First-principles data

SrNi(CN)4·5H2O [C2/m], (010) surface, ending in 2 H over 2 H and 2 N, from the bulk band edges
functional: HSE06
electron affinity: 3.79 eV

2H-AgInO2 [P63/mmc], (10-10) surface, ending in AgO2 over 2 In
functional: r2SCAN
shift of the outer Ag atoms toward the vacuum, relative to the slab midplane: -0.14 Å
shift of the outer O atoms toward the vacuum, relative to the slab midplane: -0.03 Å

changchengite (IrBiS), H at an interstitial site (H_i)
functional: r²SCAN with HSE06 band edges
E(0/+1) - E_VBM: 1.39 eV
E_CBM - E(0/+1): 0.01 eV

VZrP(100) surface [Pnma], Zr termination above V
functional: r2SCAN
vacuum work function: 3.18 eV

C12H24MgO2(001) surface [P-1], H2C termination above 3 H, from the bulk band edges
functional: r²SCAN+rVV10
ionization potential: 3.91 eV

Hf3CeO8 [P1], missing Hf atom (VHf), Wyckoff site 1a, (x, y, z) = (0.48, 0.51, 0.95), atomic chemical potentials minimizing the defect formation energy
functional: r²SCAN with HSE06 band edges
formation energy at the VBM for charge state +3: 3.85 eV
formation energy at the VBM for charge state +1: 4.71 eV
formation energy at the VBM for charge state 0: 6.08 eV
formation energy at the VBM for charge state -1: 7.62 eV
formation energy at the VBM for charge state -2: 9.23 eV
formation energy at the VBM for charge state -3: 10.98 eV

delafossite CoPdO2 [R-3m], O migration by the vacancy mechanism, path: the easiest that leads in all three directions
functional: r²SCAN+U on a learned potential's paths
3D migration barrier: 5.55 eV

Ag2AlBS4 [I-4], neutral Ag vacancy, site 2c at 0 0.5 0.25, Ag-rich
functional: r2SCAN
defect formation energy without geometry optimisation: 1.10 eV

Lu2Ge2O7 [P41212], (100) surface, ending in O over O, O and LuGeO
functional: r2SCAN
specific surface energy: 1.66 J/m²

quadruple perovskite Mn7BiO12(11-1) surface [Cm], 2 O termination above Mn4O2
functional: r2SCAN
vacuum work function: 5.39 eV

NbLi8O6 [P-1]
functional: r2SCAN
shortest Li–O distance: 1.86 Å
shortest Nb–O distance: 2.01 Å

MoSc3O6(11-20) surface [R-3], O termination above 2 Sc, from the bulk band edges
functional: HSE06
electron affinity: 1.85 eV

Zr3Ca2O8 [C2/m], Cl-for-O substitution (ClO), Wyck. 4i, x/a = 0.4, y/b = 0, z/c = 0.57
functional: r²SCAN with HSE06 band edges
remark: further charges may be stable
ZPL energy for hole capture by the 0 charge state: 4.65 eV
reorganisation energy λ for hole capture by a centre of charge 0: 1.12 eV
mean energy of the phonons coupled to hole capture by a centre of charge 0: 62 meV
lower bound to the Huang-Rhys S factor for hole capture at a centre in charge state 0: 18.2
ΔEb (classical, nonradiative hole capture, q = 0): 2.76 eV
luminescence band maximum for radiative capture of a hole by the defect with charge 0: 3.53 eV

Be4Te3Se(100) surface [P-4m2], Be2TeSe termination above Be2Te2, from the bulk band edges
functional: HSE06
ionization potential: 5.66 eV

gamma-TeO2, Fe-for-Te substitution (FeTe), in the growth regime where the defect forms most readily
functional: r²SCAN with HSE06 band edges
formation energy at the VBM for charge state -4: 14.01 eV

HfOS [P213], interstitial O
functional: r²SCAN with HSE06 band edges
E(+1/+2) - E_VBM: 0.46 eV
E_CBM - E(+1/+2): 3.55 eV
E(0/+1) - E_VBM: 0.52 eV
E_CBM - E(0/+1): 3.49 eV
E(-2/0) - E_VBM: 2.92 eV
E_CBM - E(-2/0): 1.09 eV

Nb3Bi7O18 [P1], Bi self-interstitial (Bi_i)
functional: HSE06
E(+1/+3) - E_VBM: 2.80 eV
E_CBM - E(+1/+3): 0.46 eV

double perovskite ScSr2SbO6 [P21/c], small electron polaron
functional: r2SCAN
trapping energy: 0.66 eV
energy level below the conduction band minimum: 2.10 eV
lattice distortion energy: 1.44 eV
activation energy for hopping: 0.49 eV

PbUO8Se2 [Pmc21], Nb-for-U substitution (NbU)
functional: r²SCAN with HSE06 band edges
remark: further charges may be stable
E(-1/0) - E_VBM: 1.26 eV
E_CBM - E(-1/0): 2.28 eV

monoclinic HfO2 [P21/c], Lu-Mg pair (LuHf–MgHf)
functional: PBE0
remark: the host may rearrange around Lu_Hf–Mg_Hf(-1)
complex binding energy (energy released on pairing) for Lu_Hf⁻¹ + Mg_Hf⁰ ⇌ (Lu_Hf–Mg_Hf)⁻¹: 0.30 eV

NiTmB4(100) surface [Pbam], B termination above TmNiB2, B, B and TmNiB
functional: r2SCAN
vacuum work function: 4.51 eV

GaCoHo(001) surface [Pnma], Ho termination above Ga
functional: r2SCAN
remark: 4f moments left out
atom-projected moment m of the Co atoms closest to the surface: 0.43 Bohr magnetons

CsKMo3O10 [P-1], (010) surface, ending in K over O, from the bulk band edges
functional: HSE06
ionization potential: 6.66 eV

L12 InSc3, dilute-limit Al incorporation
functional: r2SCAN
remark: it replaces In; with a chemical potential of -1.46 eV for the replaced atom
E_sol relative to the pure solute element: -1.02 eV

Sr3Hg2 [P4/mbm], (310) surface, ending in Hg over Sr
functional: r2SCAN
specific surface energy: 0.49 J/m²

C12H14O16Zn3(001) surface [P-1], HO termination above O, from the bulk band edges
functional: r²SCAN+rVV10
electron affinity: 1.93 eV

PtPdLa2(011) surface [Amm2], La termination above Pt
functional: r2SCAN
vacuum work function: 2.22 eV

LaSbO4 [P21/c], interstitial H, in the growth that favours it most
functional: r²SCAN with HSE06 band edges
remark: further charges may be stable
formation energy at the VBM for charge state +1: -2.40 eV
formation energy at the VBM for charge state -1: 5.01 eV

WSrBa2O6(100) surface [I4/m], O termination above O and Ba2SrWO2
functional: r2SCAN
shift of the outer O atoms toward the vacuum, relative to the slab midplane: -0.35 Å

Mo3InLiO8 [P3m1], antisite Li on the In sublattice (LiIn)
functional: HSE06
remark: further charges may be stable
E(-2/-1) - E_VBM: 0.96 eV
E_CBM - E(-2/-1): 1.72 eV

TiCu4S4(001) surface [I-42m], Cu termination above 2 S
functional: r2SCAN
height of occupied surface states above the valence-band maximum (VBM): 0.38 eV
isotropic surface stress f (tensile positive): -0.9 N/m

CaF2 [Fm-3m], vacancy-vacancy pair (VF–VF)
functional: HSE06
E(+1/+2) - E_VBM: 6.53 eV
E_CBM - E(+1/+2): 2.92 eV
E(0/+1) - E_VBM: 7.49 eV
E_CBM - E(0/+1): 1.96 eV
E(-1/0) - E_VBM: 8.54 eV
E_CBM - E(-1/0): 0.92 eV